Simulation summary

Mo2N (I41/amd), Sc on Mo's site; optB86b-vdW on r2SCAN geometries (remark: not checked against measurements; the host's order may not be its lowest; the perfect host can distort, which makes this less sure; may not be converged with the cell's size); solution energy (against bulk Sc and bulk Mo) -2.38 eV
RhCl adsorbed on Si-terminated MnP-type RhSi(011) (axes b < a < c) precovered with 7.6 Cl per nm², 1.58 nm² cell; rev-vdW-DF2 (remark: this method missed its lab check on clean surfaces; the surface itself rearranges; the layer rearranges into a higher form than its reference, and a lower one may exist; an adsorbed state may be short-lived); change in adsorption energy from the clean surface (positive if weaker) 0.92 eV
the reaction H2O2* → OOH* + H* on Ir(111) precovered with 2.9 PF3 per nm², 1.03 nm² cell; rev-vdW-DF2 (remark: a reactant or product has no intact minimum; further bonds break past the saddle); O-H distance in the transition state (breaking bond) 1.39 Å; magnitude of the transition state's imaginary frequency (rigid slab) 1057 cm-1; net Bader charge on the adsorbate in the transition state -0.18 e; zero-point correction to the forward barrier -0.19 eV
ferroelectric Pca21-phase ZrO2 with uncompensated V_O (3.12% of O sites), clamped to the polar phase's (001) plane at +2% biaxial strain, in its own lowest orientation, Zr32O62 cell; r2SCAN+rVV10 (remark: not checked against measurements); energy relative to the polar Pca21 film -5.9 meV per formula unit